Computed values

r²SCAN ΔSCF on r²SCAN+rVV10 geometries predicts that a Pt atom (in C9H15Pt; bonded to 8 C) of the adsorbed product of the step Pt(MeCp)Me3 → C9H15Pt* + H* (Pt(MeCp)Me3 dissociates at a C-H bond of the ring's methyl) on pristine Ru(0001) (at a coverage of 0.99/nm²) (remark: not checked against measurements; the product may have lower forms; less sure for a transition metal in a compound) has an initial-state part of the Pt 4f7/2 shift (relative to Pt bonded to 8 C in gaseous Pt(MeCp)Me3, after adding the adsorbate-free surface's work function) of 1.92 eV.
r2SCAN predicts that an interstitial N2 molecule in amorphous In-Ga-Zn oxide (In:Ga:Zn = 10:1:1) (located by a void, where at net charge 0 it sits as N2 in molecular form, one N free of metal bonds and the other forming a 2.32 Å Zn–N bond, electron chemical potential at the CBM, referred to gaseous N2) (remark: a learned potential made the glass; not checked against measurements; without dispersion; one site in one model) has a formation energy (charge 0) of 1.54 eV.
r²SCAN + T-matrix and Boltzmann transport predicts that the Se_O defect in zinc(II) oxide (ZnO) (neutral charge state, defect density 1×10²⁰ cm⁻³) (remark: this method missed its lab check; the longest shear waves are probably too slow) has a mean phonon-defect scattering rate (0.5 THz) of 0.031 ns⁻¹ and a mean phonon-defect scattering rate (1 THz) of 0.71 ns⁻¹.
RPBE gives pseudomorphic V on fcc Co(111) (remark: the same calculation in r2SCAN+rVV10 missed its lab check on wetting) an energy per atom to add monolayer 1 from the unstrained bulk metal (negative if it wets) of 0.46 eV, an energy per atom to add monolayer 2 from the unstrained bulk metal of 0.16 eV, an energy per atom to add monolayer 3 from the unstrained bulk metal of 0.25 eV, a change in surface energy from the first monolayer, against the bulk metal of 1.34 J/m² and a binding energy per atom of the first monolayer against free atoms (positive if bound) of 4.37 eV.
transition-state theory on RPBE with r²SCAN+rVV10's prefactor gives Ir/Ir(111), single adatom at a B-type step with alternating Ir and In edge atoms (remark: the same calculation in r2SCAN+rVV10 missed its lab check on barriers; the adatom is metastable, as it's lower once it enters or rearranges the surface; the added element's arrangement is assumed; the prefactor is assumed, and may be tenfold off) a rate per path of descending the step by exchange (25 °C) of 5.2e+06 s⁻¹, a rate per path of descending the step by exchange (100 °C) of 6.9e+07 s⁻¹, a rate per path of descending the step by exchange (250 °C) of 1.3e+09 s⁻¹ and a rate per path of descending the step by exchange (400 °C) of 6.9e+09 s⁻¹.
PBEsol ΔSCF on HSE06 geometries predicts that a Ga atom (bonded to 1 H at 1.61 Å and 3 N at 1.96 to 1.98 Å; 0.6 Å into the Al0.25Ga0.75N from the interface at the metal face (0001) of Al0.25Ga0.75N) in a stack of Si3N4 on the polar faces of Al0.25Ga0.75N (remark: atoms' shifts narrowly missed their lab check; one small model of the interface) has a core-level Ga 2p binding-energy shift (relative to the mean line inside the Al0.25Ga0.75N) of -0.09 eV, an initial-state part of the Ga 2p shift (relative to the mean line inside the Al0.25Ga0.75N) of -0.03 eV and a final-state (screening) part of the Ga 2p shift (relative to the mean line inside the Al0.25Ga0.75N) of -0.06 eV.
r²SCAN+rVV10 gives W single atom + 2 V_S (adjacent, both top layer) in free-standing 1H-MoS2 monolayer (adsorption site on approach from below) a Bader charge of W of 1.07 e, a Hirshfeld moment of W of 1.24 μB, a net spin moment of 2 μB, a shortest W-S distance of 2.20 Å and a shortest W-Mo distance of 2.41 Å.
optB88-vdW//r²SCAN+rVV10 gives the reaction [C6H6N]* + Hf(MeCp)2Me(OMe) → Me* + [C6H6N]Hf(MeCp)2(OMe) (Hf(MeCp)2Me(OMe) = methoxo(methyl)bis(methylcyclopentadienyl)hafnium) at a full inhibitor layer of aniline (bound by aniline + OH* → C6H6N* + H2O; 4.2 per nm²) on amorphous HfO2 with 6.7 OH/nm² (surface cell area 1.19 nm²) (remark: not checked against measurements; one patch of a glass that a learned potential made) a reaction energy (from the separated reactants to the adsorbed products) of -0.75 eV and a reaction energy (from the separated reactants to the separated products) of 0.48 eV.
ωB97M-V//ωB97X-D3(BJ) predicts that the BO + H channel of gas-phase B(O)H dissociation (remark: not checked against measurements) has a bond dissociation energy at 0 K of 4.85 eV.
HSE06 gives interstitial-type H defect near the boundary of non-crystalline Al2O3 on non-crystalline InGaZn4O7 (amorphous InGaZn4O7 layer, 4.4 Å away from interface 2, bonded to 1 oxygen when the charge is +1, and to 1 indium and 1 zinc when it is -1, Fermi level at the top of the valence band of amorphous InGaZn4O7, with respect to H2 molecules) (remark: one site in one model; its depth differs with its charge; not checked against measurements) a formation energy (charge -1) of 3.40 eV.
CCSD(T)//ωB97X-D3(BJ) predicts that gaseous [CuF]2 (name: copper monofluoride dimer) (remark: not checked against measurements) has a vertical electron affinity of 1.98 eV, an adiabatic electron affinity of 2.08 eV and an anion vertical detachment energy of 2.34 eV.
PBEsol on rescaled r²SCAN geometries predicts that a free-standing 1.04 nm thick (100) film of RuAl (Pm-3m) (7 atomic layers, both faces Al-terminated, with 5.6 O atoms/nm² adsorbed in an ordered layer on the top face) (remark: this method missed its lab check on elements' work functions) has a work function (mean of the top and bottom faces) of 3.89 eV.
RPBE//rev-vdW-DF2 predicts that CH2CHCC on the (111) surface of molybdenum (remark: the same calculation in rev-vdW-DF2 missed its lab check) has a formation energy (against CH4(g) and H2(g)) of 4.38 eV.
ωB97M-V/SMD//B3LYP-D4 gives the third transition state in the aqueous cleavage of the Si-Ge bond of SiHF2-GeH3 (a cluster model of SiGe) by F⁻ (3 further explicit waters, etchant at 1 mol/L, associative path; at this point: Si-Ge breaks) a Si-Ge Wiberg bond order (bond to the leaving group) of 0.19, an intrinsic atomic orbital charge on the central Si of 1.72 e and an intrinsic atomic orbital charge on the leaving Ge of -0.33 e.
r²SCAN+rVV10 gives CF4 on substrate-free graphene (0.77 intact molecules per nm²) a deformation energy of the surface of 0.00 eV, a deformation energy of the adsorbate of 0.00 eV, an interaction energy of the deformed adsorbate and surface of -0.22 eV, a nonlocal dispersion term of the adsorption energy of -0.15 eV, a zero-point energy change on adsorption of 0.01 eV and a highest harmonic wavenumber of the adsorbate of 1239 cm-1.
HSE06 predicts that interstitial O in monoclinic ZrO2 (P21/c) (charge +1, spin 1/2, about C1 symmetry, nucleus: O with 3 Zr at 2.06 to 2.15 Å and 1 O at 2.32 Å, 2.32 Å from the atom with the most spin) (remark: this charge is never the stable one) has an isotropic ¹⁷O hyperfine coupling a of -22.3 MHz, an axial ¹⁷O hyperfine coupling b (A∥ = a + 2b) of -17.0 MHz, a quadrupole coupling eQVzz/h of ¹⁷O of 1.07 MHz, a field-gradient asymmetry η of 0.45, a net spin on the atom (in its Voronoi cell) of 0.097 electrons and a net s spin on the atom (in its PAW sphere) of 0.003 electrons.
r2SCAN gives an In atom (bonded to 6 O; 3.34 Å from the defect) at an O vacancy (charge +2; the missing O was bonded to 2 In and 2 Zn; nearest metals In at 2.0 Å, Zn at 2.5 Å, In at 2.6 Å, Zn at 3.1 Å and Zn at 3.3 Å) in amorphous InGaZnO4 of low density (5.53 g/cm³) (remark: not checked against measurements; a learned potential made the glass; includes a lasting rearrangement of the glass; without the cell's charged background, about 0.2 eV higher per unit of positive charge; with the core hole its sign may differ) an initial-state In 1s binding-energy shift (relative to its element's mean in the defect-free film) of -0.19 eV and an initial-state In 1s binding-energy shift (relative to the same atom without the defect) of 0.20 eV.
r²SCAN+rVV10 predicts that SiCl4 on 1 ML H-capped Ge(110) (one H atop each top Ge) (0.74 intact molecules per nm²) has a net Bader charge on the adsorbate of -0.01 e and a vacuum level shift on adsorption of -0.03 eV.
PBE0-D3(BJ) gives the gas-phase reaction MnCp(CO)2(NH3) → MnCp(CO)2 + NH3 (remark: this method missed its lab check; a ground state's spin is unsure) a bond dissociation enthalpy at 298 K of 92.8 kJ/mol and a reaction entropy at 298 K and 1 bar of 174 J/(mol K).
HSE06 gives Cr substituting for Se in free-standing monolayer 2H-MoSe2 (remark: such values missed their lab check) a transition level above valence band (+1/0) of 0.39 eV, a transition level below conduction band (+1/0) of 1.59 eV, a transition level relative to the vacuum level (+1/0) of -5.33 eV, a transition level above valence band (0/-1) of 1.22 eV, a transition level below conduction band (0/-1) of 0.76 eV and a transition level relative to the vacuum level (0/-1) of -4.51 eV.
r²SCAN+rVV10 gives the band of the Si-O stretch of O bonded to Hf and Si (the lower in wavenumber of 2 such; one mode per cell) at the reacting site after the step O-H* + O-Hf(NEtMe)3* → (O)2Hf(NEtMe)2* + HNEtMe (earlier: Hf(NEtMe)4 binds at O-H and loses NEtMe as HNEtMe) on amorphous SiO2 with 4.1 OH/nm² (1.5 nm² surface cell) (remark: such values missed their lab check in r2SCAN+rVV10; one small patch, and a learned potential made the glass; the product may have lower forms) a harmonic wavenumber of 970 cm-1 and a harmonic wavenumber with D in place of H of 970 cm-1.
ωB97M-V/C-PCM//B3LYP-D4 gives the reaction Si(OH)3-SiH3 + H2O (Si-Si cleavage, aqueous, Si cluster model) (associative mechanism, in pure water, 2 extra water molecules treated explicitly) (remark: this method missed its lab check; in ωB97M-V/SMD it lies below a neighboring minimum, so is no barrier from that side) a Gibbs energy of the first transition state relative to the separated reactants (Si-O forms and 2 H transfers, 25 °C) of 102.0 kJ/mol, a Gibbs energy of the second transition state relative to the separated reactants (H transfer, 25 °C) of 95.7 kJ/mol and a Gibbs energy of the fourth transition state relative to the separated reactants (H transfer, 25 °C) of 92.1 kJ/mol.
binary-encounter-Bethe (BEB) theory on Hartree-Fock orbitals with an ωB97M-V threshold gives gaseous Ge(OH)(dmap) (name: (1-dimethylamino-2-propoxo)(hydroxo)germanium) (remark: not checked against measurements) a peak total electron-impact ionization cross section of 21.0 Å² and an electron energy at the peak of the ionization cross section of 80 eV.
optB88-vdW//rev-vdW-DF2 predicts that the dissociation of adsorbed Cp into adsorbed cyclo[CCHCHCHCH] and an adsorbed H atom on the Si-terminated Mo3Si(110) surface (remark: not checked against measurements) has a reaction energy (each species adsorbed separately) of 0.10 eV.